DFT results

formula  symmetry  system  functional  remark  result
beta-trisilicon tetranitride  No. 176  N monovacancy neighboring a Si antisite on the N site (VN–SiN), charge +1, spin 1/2, on the N site with 3 Si at a mean 1.73 Å and the N site with 3 Si at a mean 1.74 Å, about C1 symmetry, nucleus: N with 3 Si at 1.71 to 1.73 Å, 1.73 Å from the atom with the most spin  PBEsol on HSE06 geometries  -  ¹⁴N isotropic hyperfine coupling constant 17.8 MHz; dipolar hyperfine coupling T of ¹⁴N (A∥ = A_iso + 2T) 2.35 MHz; ¹⁴N NQCC -1.98 MHz; Voronoi spin population of the atom 0.050 electrons
bixbyite diindium trioxide  -  substitutional N on the O site (NO), charge 0, spin 1/2, about C1 symmetry, nucleus: N with 4 In at 2.13 to 2.48 Å, part of the defect and with the most spin  r2SCAN on HSE06 geometries  in a test radical the isotropic part was over 25% off the all-electron value  ¹⁴N isotropic hyperfine coupling constant 49.4 MHz; dipolar hyperfine coupling T of ¹⁴N (A∥ = A_iso + 2T) 36.1 MHz